{"compound": "(101)-oriented MnSbO4B surface", "space_group": "Pnma", "method": "r2SCAN+U", "surface energy [J/m²]": 0.47}
{"compound": "AuBiYEuO6", "space_group": "P-1", "method": "r2SCAN", "remark": "the magnetic order is undecided", "net magnetic moment [μB per atom]": 0.60}
{"compound": "AuMg3", "space_group": "Pmmn", "method": "r2SCAN", "density [g/cm³]": 5.94, "cohesive energy [eV/atom]": 2.51, "states at Fermi level [per eV per atom]": 0.311}
{"compound": "Fe2LaSi2", "space_group": "I4/mmm", "method": "PBEsol", "net magnetic moment [μB per atom]": 0.00}
{"compound": "SnTl2S2", "space_group": "P-3m1", "method": "PBEsol", "bulk modulus [GPa]": 28}
{"compound": "ScCaCF", "space_group": "Pnma", "method": "r2SCAN", "net magnetic moment [μB per atom]": 0.00}
{"compound": "RuNbO5", "space_group": "P21/c", "method": "r2SCAN+rVV10", "density [g/cm³]": 5.79, "energy above competing phases [meV/atom]": 28, "cohesive energy [eV/atom]": 5.93}
{"compound": "NiS", "space_group": "Pmma", "method": "r2SCAN+rVV10", "density [g/cm³]": 4.50, "cohesive energy [eV/atom]": 4.27, "states at Fermi level [per eV per atom]": 0.369, "measured": "NiS (millerite, R3m): cohesive energy = 4.12 eV per atom; NiS (rhombohedral, R3m): density = 5.5 g/cm³"}
{"compound": "VMnSiO5", "space_group": "Cc", "method": "HSE06", "mean altermagnetic splitting in HSE06 [eV]": 0.061}
{"compound": "Sn5In3Na3", "space_group": "P-43m", "method": "r2SCAN+rVV10", "density [g/cm³]": 5.22, "energy above competing phases [meV/atom]": 52, "cohesive energy [eV/atom]": 2.77, "states at Fermi level [per eV per atom]": 0.06}
{"compound": "Mo2ThInN5", "space_group": "R3", "method": "r2SCAN", "density [g/cm³]": 8.47, "energy above competing phases [meV/atom]": 124, "cohesive energy [eV/atom]": 5.58, "states at Fermi level [per eV per atom]": 0.16}
{"compound": "TaCu3Se3S", "space_group": "R3m", "method": "r2SCAN", "net magnetic moment [μB per atom]": 0.00}